DFT results

At the PBEsol level, CdGeO3 in R-3c shows an average electron effective mass of 0.18 m_e.